triclinic Mo₂O₃(OH) [#1]
functional: r2SCAN+U
magnetic moment: 0.00 μB per atom

monoclinic NaY₂RuO₆ [#14]
functional: r2SCAN meta-GGA
magnetic moment: 0.00 μB per atom

rhombohedral MgCoMnAlO₆ [#148]
functional: r2SCAN meta-GGA
magnetic moment: 0.00 μB per atom

orthorhombic LaCo₂As₃ [#59]
functional: r2SCAN+rVV10
remark: the magnetic order is undecided
magnetic moment: 0.14 μB per atom